[PBEsol+D3(BJ)] Ag2HgGeTe3S (P1) (remark: doubtful: it includes the strain energy of another functional's geometry): excess enthalpy over a mechanical mixture of I-4 Ag2HgGeTe4 and I-4 Ag2HgGeS4 = 11.16 meV per atom
[HSE06] Nd2CN2O2 (P-3m1): magnetization M = 0.86 μ_B/atom